Simulation summary

| Formula | Symmetry | System | Theory | Remark | Result |
|---|---|---|---|---|---|
| pristine molybdenum (110) surface | - | one impact of a neutral 35 eV Ar atom, normal impact on a slab at 0 K, aimed 0.1 Å away from the topmost Mo, with a top Mo atom 0.10 Å off the incident axis and another Mo, 2.1 Å deep, 1.47 Å off it, signed depth from the topmost host atom, negative outward | r²SCAN molecular dynamics | one trajectory, not a mean | gain in potential energy (at 1 fs) -0.03 eV; gain in potential energy (at 6 fs) -0.03 eV; gain in potential energy (at 11 fs) 0.09 eV; gain in potential energy (at 16 fs) 1.21 eV; gain in potential energy (at 21.4 fs) 13.44 eV; gain in potential energy (at 25.2 fs) 25.93 eV |
| Langmuir–Hinshelwood step NH<sub>3</sub>* + F* → NH<sub>2</sub>* + HF* on the (111) surface of Rh precovered with 11.9 F per nm² | - | supercell area of 1.01 nm² | harmonic transition-state theory on optB88-vdW//rev-vdW-DF2 | the same calculation in rev-vdW-DF2 missed its lab check on clean surfaces' barriers; the barrier may be too high, as the path starts above the reactants' lowest state; the saddle has no imaginary mode on a rigid slab | log10 of the forward rate constant in s⁻¹ (200 °C, per site at unit coverages) -1.7; log10 of the forward rate constant in s⁻¹ (300 °C, per site at unit coverages) 1.0; log10 of the forward rate constant in s⁻¹ (400 °C, per site at unit coverages) 2.8 |
| CuBr(110) | - | reaction Cu* + Br* + TMEDA(g) → Cu vacancy + CuBr(TMEDA)(g) (TMEDA = tetramethylethylenediamine) at a top Cu atom (originally bonded to 3 Br), 1.78 nm² supercell | r²SCAN+rVV10 | not checked against measurements; the whole slab distorted, so it may not be the real surface | overall reaction energy per atom removed 0.56 eV |
| ZB gallium arsenide | - | point defect As<sub>i</sub>, μ<sub>tot</sub>(q = +1) = 0 μB, μ<sub>tot</sub>(q = 0) = 1 μB, q = +1 in a metastable atomic configuration | DD-r²SCAN | such values missed their lab check | vertical emission energy if radiative (electron capture at charge +1) 0.87 eV; vertical photoionization energy (electron release from charge 0) 1.22 eV; vertical emission energy if radiative (hole capture at charge 0) 0.12 eV; vertical photoionization energy (hole release from charge +1) 0.48 eV |
| amorphous In-Ga mixed oxide with a molar In-to-Ga ratio of 1:5 | - | 21 non-hydroxyl O atoms (those within 4 Å of the defect) at an O vacancy holding two H (charge +2; as one H on metal and a hydroxyl; the missing O was bonded to 3 Ga; nearest metals Ga at 1.8 Å, Ga at 2.1 Å, Ga at 2.1 Å, Ga at 3.1 Å and Ga at 3.6 Å) | r²SCAN | not checked against measurements; a learned potential made the glass; without the cell's charged background, about 0.2 eV higher per unit of positive charge | mean initial-state O 1s binding-energy shift (relative to the same atoms without the defect) 0.24 eV |
| Cl abstraction from ZrCl<sub>4</sub>* by adsorbed Al(N(CH<sub>3</sub>)<sub>2</sub>)3, giving Al(N(CH<sub>3</sub>)<sub>2</sub>)3Cl* and ZrCl<sub>3</sub>*, on D023-structured ZrAl<sub>3</sub>(110) with Al termination | - | - | optB88-vdW//rev-vdW-DF2 | this method puts whole depositions too far uphill | reaction energy (each species adsorbed separately) 0.81 eV |
| cuprous oxide (Cu<sub>2</sub>O) | Pn-3m | H<sub>i</sub>–Zn<sub>Cu</sub> pair, charge 0, atom: Zn with 1 H at 1.62 Å and 2 O at 1.91 to 1.95 Å, part of the defect | r²SCAN ΔSCF | such values missed their lab check, which had only other elements; less sure, as charge may have moved towards the hole | core-level Zn 2p binding-energy shift (relative to Zn on Cu's site at charge +1) -1.08 eV; final-state (screening) part of the Zn 2p shift (relative to Zn on Cu's site at charge +1) 0.23 eV |
| a free-standing (010) film of 6 cation layers cut from polar orthorhombic (Pca21) HfO2 | - | polar axis c, with 2 NH3 taken up on each face per 26 Å² cell | r²SCAN on r²SCAN+rVV10 geometries | not checked against measurements | surface energy (mean of both faces, relative to the crystal and free NH3 at 0 K) 0.5 J/m²; energy relative to the bulk monoclinic (P21/c) phase and free NH3 at 0 K 201.1 meV per cation |
| alpha-quartz silica | P3<sub>2</sub>21 | S<sub>O</sub>–F<sub>O</sub> pair, charge 0, spin 1/2, about C1 symmetry, nucleus: Si with 2 O at 1.62 to 1.64 Å and 1 S at 2.11 Å, with the most spin | DD-PBE0 on HSE06 geometries | this charge is never the stable one; the isotropic part lacks core polarization | isotropic ²⁹Si hyperfine coupling a -1086 MHz; axial ²⁹Si hyperfine coupling b (A∥ = a + 2b) -62.2 MHz |
| clean zb ZnS(110) slab | - | etch step F2(g) → F (on 1 S) + F (on 1 Zn) (F2 breaking its F-F bond), 1.22 nm² supercell | r²SCAN+rVV10 | - | zero-point correction to the reaction energy (from the separated reactants to the product) 0.03 eV |
| m-zirconia | - | point defect C<sub>O</sub>, O site with Zr coordination number 3 and average bond distance 2.09 Å, supercell moment 0 μB for charge +6, 1 μB for charge +5 | HISS | it has rearranged away from the named sites; one charge is never the lowest (negative U); an unsure charge correction; such barriers missed their lab check, and real ones can be far lower | Marcus capture barrier (electron capture at charge +6) 0.04 eV |
| Al(acac)3(s) | - | molecular crystal, space group P21/c, Z = 12 in the primitive cell | r²SCAN-D4//rev-vdW-DF2 | the same calculation in rev-vdW-DF2 missed its lab check on differences between like compounds | static sublimation energy (no vibrations) 132.0 kJ/mol; sublimation enthalpy at 298 K (estimated as the static energy minus 2RT) 127.1 kJ/mol; D4 dispersion part of the static sublimation energy 80.1 kJ/mol |
| F on O's site in amorphous In-Zn oxide (In:Zn = 1:5) | - | mean over sites | DD-PBE0 + transition-state theory with r²SCAN prefactors | a learned potential made the glass; not checked against measurements; a lower hop is often missed; one hop doesn't show how mobile it is | log10 of the lowest-barrier hop's rate per second (charge +1, F moves to another place, at 100 °C) -9.1; log10 of the lowest-barrier hop's rate per second (charge +1, F moves to another place, at 250 °C) -2.8; log10 of the lowest-barrier hop's rate per second (charge +1, F moves to another place, at 400 °C) 0.7 |
| short-circuited W(001)/Hf<sub>0.5</sub>Zr<sub>0.5</sub>O<sub>2</sub>(001)/W(001) capacitor with the film in the ferroelectric Pca2_1 phase | - | 8-cation-layer monodomain ordered-alloy film, abrupt interfaces, body-centered cubic tungsten strained to match, cubic fluorite as the polarization reference | PBEsol with a finer k-mesh on r²SCAN+rVV10 geometries | the same calculation in r2SCAN+rVV10 missed its lab check; the electrode is strained by up to 5.2%; includes any change in the interface's bonding | change in the electron barrier on polarization switching (pointing away from the electrode minus toward it) -0.29 eV |
| gas-phase N<sub>2</sub>H<sub>4</sub> oxidative addition to Ir(Me-amd)(CO)<sub>2</sub> (product Ir(Me-amd)(NH<sub>2</sub>)<sub>2</sub>(CO)<sub>2</sub>) | - | Me-amd: N,N'-dimethylacetamidinate | ωB97X-D3(BJ) | - | Hirshfeld charge on the Ir in the first reactant 0.06 e; N-N distance (reacting bond in the second reactant) 1.42 Å; N-N Mayer bond order (reacting bond in the second reactant) 1.08; Hirshfeld charge on the N at the reaction site in the second reactant -0.23 e |
| W–O bond cleavage in WO<sub>2</sub>(OH)-OWO<sub>2</sub>OH (a cluster model of WO<sub>3</sub>) by F⁻ in aqueous solution | - | 6 extra explicit H2O, [etchant] = 1 M, incoming ligand coordinates to the metal first | ωB97M-V/SMD//B3LYP-D4 | this method missed its lab check; includes the metal's uptake of water; the metal may hold too few waters; forms with a further bridge, which can be much lower, were left out | Gibbs energy of the reactant complex relative to the separated reactants (25 °C) -78.0 kJ/mol; Gibbs energy of the first transition state relative to the separated reactants (W-F forms, 25 °C) -55.3 kJ/mol; Gibbs energy of the intermediate relative to the separated reactants (with the bond whole and a new group other than water on the metal, 25 °C) -103.5 kJ/mol; Gibbs energy of the second transition state relative to the separated reactants (W-O breaks, 25 °C) -57.5 kJ/mol; Gibbs energy of the product complex relative to the separated reactants (25 °C) -74.2 kJ/mol |